{"compound": "Al(hfac)Cl2 adsorbed on Al/Cu-terminated η2-CuAl(001) (axes b < c < a)", "system": "hfac: hexafluoroacetylacetonate", "method": "rev-vdW-DF2", "remark": "this method missed its lab check on binding energies", "harmonic free energy of adsorption at 10 Pa (200 °C) [eV]": -1.66, "harmonic free energy of adsorption at 10 Pa (300 °C) [eV]": -1.35, "harmonic free energy of adsorption at 10 Pa (400 °C) [eV]": -1.05}
{"compound": "Al(C2H5)Cl2 adsorbed on Al-terminated D023-ZrAl3(110)", "method": "rev-vdW-DF2", "remark": "this method missed its lab check on binding energies", "harmonic free energy of adsorption at 10 Pa (200 °C) [eV]": -0.65, "harmonic free energy of adsorption at 10 Pa (300 °C) [eV]": -0.37, "harmonic free energy of adsorption at 10 Pa (400 °C) [eV]": -0.10}
{"compound": "CF₂CCHC(CF₂)OH adsorbed on the Al/Cu-terminated (101) surface of θ-CuAl₂", "method": "rev-vdW-DF2", "remark": "this method missed its lab check on binding energies", "harmonic free energy of adsorption at 10 Pa (200 °C) [eV]": -0.79, "harmonic free energy of adsorption at 10 Pa (300 °C) [eV]": -0.48, "harmonic free energy of adsorption at 10 Pa (400 °C) [eV]": -0.17}
{"compound": "Ni(111) with adsorbed SiCl₄", "method": "r2SCAN+rVV10//rev-vdW-DF2", "remark": "the same calculation in rev-vdW-DF2 missed its lab check on binding energies", "harmonic free energy of adsorption at 10 Pa (200 °C) [eV]": 0.60, "harmonic free energy of adsorption at 10 Pa (300 °C) [eV]": 0.83, "harmonic free energy of adsorption at 10 Pa (400 °C) [eV]": 1.06}
{"compound": "Si-terminated HfSi(210) (lattice constants b < c < a) with adsorbed SiBr₃I", "method": "rev-vdW-DF2", "remark": "this method missed its lab check on binding energies; an adsorbate has partly split; a pose with a barely broken bond is lower; some starts fell apart, so it may be short-lived", "harmonic free energy of adsorption at 10 Pa (200 °C) [eV]": -1.28, "harmonic free energy of adsorption at 10 Pa (300 °C) [eV]": -1.03, "harmonic free energy of adsorption at 10 Pa (400 °C) [eV]": -0.79}
{"compound": "Co/Si-terminated CoSi₂(110) with adsorbed CoI₂", "method": "optB88-vdW//rev-vdW-DF2", "remark": "the same calculation in rev-vdW-DF2 missed its lab check on binding energies", "harmonic free energy of adsorption at 10 Pa (200 °C) [eV]": -2.46, "harmonic free energy of adsorption at 10 Pa (300 °C) [eV]": -2.18, "harmonic free energy of adsorption at 10 Pa (400 °C) [eV]": -1.91}
{"compound": "Rh(100) with adsorbed CF₃C(O)CCOH", "method": "r2SCAN+rVV10//rev-vdW-DF2", "remark": "the same calculation in rev-vdW-DF2 missed its lab check on binding energies", "harmonic free energy of adsorption at 10 Pa (200 °C) [eV]": -3.60, "harmonic free energy of adsorption at 10 Pa (300 °C) [eV]": -3.28, "harmonic free energy of adsorption at 10 Pa (400 °C) [eV]": -2.96}
{"compound": "Al/Ru-terminated RuAl(110) with adsorbed CH₃CCH", "method": "r2SCAN+rVV10//rev-vdW-DF2", "remark": "the same calculation in rev-vdW-DF2 missed its lab check on binding energies; the slab's lower magnetic state isn't used", "harmonic free energy of adsorption at 10 Pa (200 °C) [eV]": -2.02, "harmonic free energy of adsorption at 10 Pa (300 °C) [eV]": -1.75, "harmonic free energy of adsorption at 10 Pa (400 °C) [eV]": -1.49}
{"compound": "AlHF₂ on the Al-terminated (101̄1) surface of Ni₂Al₃", "method": "RPBE//rev-vdW-DF2", "remark": "the same calculation in rev-vdW-DF2 missed its lab check on binding energies", "harmonic free energy of adsorption at 10 Pa (200 °C) [eV]": -0.51, "harmonic free energy of adsorption at 10 Pa (300 °C) [eV]": -0.24, "harmonic free energy of adsorption at 10 Pa (400 °C) [eV]": 0.02}
{"compound": "Zr(CH3O)(MeCp)2(CH3) adsorbed on Si-terminated ZrSi2(021) (axes c < a < b)", "method": "rev-vdW-DF2", "remark": "this method missed its lab check on binding energies", "harmonic free energy of adsorption at 10 Pa (200 °C) [eV]": 0.14, "harmonic free energy of adsorption at 10 Pa (300 °C) [eV]": 0.46, "harmonic free energy of adsorption at 10 Pa (400 °C) [eV]": 0.77}
{"compound": "NiCl₂ on the Al-terminated (100) surface of NiAl", "method": "optB88-vdW//rev-vdW-DF2", "remark": "the same calculation in rev-vdW-DF2 missed its lab check on binding energies", "harmonic free energy of adsorption at 10 Pa (200 °C) [eV]": -4.23, "harmonic free energy of adsorption at 10 Pa (300 °C) [eV]": -3.96, "harmonic free energy of adsorption at 10 Pa (400 °C) [eV]": -3.70}
{"compound": "SiI3OCH(CH2N(CH3)2)(CH3) adsorbed on Ni/Si-terminated NiSi(010) (axes b < a < c)", "method": "optB88-vdW//rev-vdW-DF2", "remark": "the same calculation in rev-vdW-DF2 missed its lab check on binding energies; the surface itself rearranges", "harmonic free energy of adsorption at 10 Pa (200 °C) [eV]": -0.22, "harmonic free energy of adsorption at 10 Pa (300 °C) [eV]": 0.10, "harmonic free energy of adsorption at 10 Pa (400 °C) [eV]": 0.42}
{"compound": "Ir(100) with adsorbed HCOOH", "method": "r2SCAN+rVV10//rev-vdW-DF2", "remark": "the same calculation in rev-vdW-DF2 missed its lab check on binding energies", "harmonic free energy of adsorption at 10 Pa (200 °C) [eV]": 0.14, "harmonic free energy of adsorption at 10 Pa (300 °C) [eV]": 0.39, "harmonic free energy of adsorption at 10 Pa (400 °C) [eV]": 0.63}
{"compound": "AlH2(iPr-amd) adsorbed on Co(0001)", "system": "iPr-amd: N,N'-diisopropylacetamidinate", "method": "rev-vdW-DF2", "remark": "this method missed its lab check on binding energies", "harmonic free energy of adsorption at 10 Pa (300 °C) [eV]": -0.32, "harmonic free energy of adsorption at 10 Pa (400 °C) [eV]": -0.01}
{"compound": "SiHI3 adsorbed on Mo/Si-terminated tetragonal MoSi2(110)", "method": "r2SCAN+rVV10//rev-vdW-DF2", "remark": "the same calculation in rev-vdW-DF2 missed its lab check on binding energies; some starts fell apart, so it may be short-lived", "harmonic free energy of adsorption at 10 Pa (200 °C) [eV]": -1.61, "harmonic free energy of adsorption at 10 Pa (300 °C) [eV]": -1.34, "harmonic free energy of adsorption at 10 Pa (400 °C) [eV]": -1.06}
{"compound": "Pt(111) with adsorbed CH₃CH(CH₃)OH", "method": "optB88-vdW//rev-vdW-DF2", "remark": "the same calculation in rev-vdW-DF2 missed its lab check on binding energies", "harmonic free energy of adsorption at 10 Pa (200 °C) [eV]": 0.41, "harmonic free energy of adsorption at 10 Pa (300 °C) [eV]": 0.65, "harmonic free energy of adsorption at 10 Pa (400 °C) [eV]": 0.90}